[r²SCAN+rVV10 with HSE06 band edges] AlIn3As4 [#215], P at an interstitial site, alloy with ordered site occupancies, growth conditions best suited to forming the defect, μ_P − μ_P(elemental) = -0.24 eV (remark: a lower state may be missing; not checked against measurements): defect formation energy of the +3 charge state for EF at the valence band edge = 2.40 eV, defect formation energy of the +2 charge state for EF at the valence band edge = 2.39 eV, defect formation energy of the +1 charge state for EF at the valence band edge = 2.23 eV, defect formation energy of the 0 charge state for EF at the valence band edge = 2.95 eV, defect formation energy of the -1 charge state for EF at the valence band edge = 4.02 eV, defect formation energy E^f for a mid-gap Fermi level = 2.75 eV
[hybrid DFT (HSE06)] Br_S defect in a free-standing GaS monolayer (remark: a lower bound, as the guest's own compounds aren't counted; not checked against measurements): ΔHf(q = 0), Ga-rich, Br referenced to its elemental solid = 0.23 eV, ΔHf(q = 0), S-rich, Br referenced to its elemental solid = 1.78 eV
[LAK on r²SCAN geometries] amorphous ternary oxide containing indium and zinc in a mole ratio of 1 to 2, O atom (bonded to 2 In and 2 Zn; 2.49 Å from the defect) at an O vacancy holding two H (charge 0; as two H on metals; the missing O was bonded to 4 In; nearest metals In at 2.3 Å, In at 2.6 Å, In at 2.6 Å, In at 2.8 Å and Zn at 3.0 Å) (remark: such values missed their lab check; a learned potential made the glass): ¹⁷O quadrupolar coupling constant C_Q = 2.74 MHz
[RPBE] Ag, substitutional Fe atom (remark: a doubtful electronic state; the same calculation in PBEsol missed its lab check): relaxation volume = -4.7 Å^3, dE_f/dε for biaxial strain in the (111) plane, tension positive = 25 meV/%, strain coefficient of the formation energy for uniaxial stress along [100], tension positive = 4 meV/%
[r²SCAN+rVV10] H/Si(110) at a coverage of one H on every top-layer Si atom, etch step (*Si)SiF3 + HF(g) → *SiH + SiF4(g) (HF breaking the last Si-Si back bond; once the site has reacted with 2 HF), 1.25 nm² surface cell: Δμ⊥ per cell (initial surface → TS, outward positive) = -0.07 e Å, Hirshfeld atomic charge q(F) of the reacting atom at the TS = -0.07 e, Hirshfeld atomic charge q(H) of the reacting atom at the TS = 0.07 e
[ωB97M-V/SMD//B3LYP-D4 with no outer waters] monocation [Cu(C3H4N2)2]⁺ in water solution, linear, singlet, ligand bound by 2 ring N, protonated at ring N ×2; ligand, in any protonation state: pyrazole: net atomic charge of copper from intrinsic atomic orbitals = 0.69 e, mean intrinsic atomic orbital charge per pyrazole ligand = 0.15 e, IAO charge on the most positive H = 0.379 e
[DFT (r2SCAN)] AlRu [#221], Al interstitial, with one Ru atom displaced off-site (remark: may depend on the cell's size): defect relaxation volume (216-site supercell) = 26.4 Å^3, shortest defect–Ru distance = 2.23 Å, Bader charge of the Al defect atom = 1.64 e
[HISS] one added water molecule (whole or as two hydroxyls) in amorphous In-Ga-Zn oxide (In:Ga:Zn = 4:1:1), at a site beside a void where it rests at charge 0 as two hydroxyls, with O bonded to In at 2.29 Å, In at 2.30 Å, In at 2.36 Å, and O bonded to In at 2.16 Å, In at 2.26 Å, In at 2.29 Å (remark: a learned potential made the glass; not checked against measurements, and a related check on crystals missed; one site in one model; includes a lasting rearrangement of the glass): energy of two hydroxyls relative to the intact molecule = -0.90 eV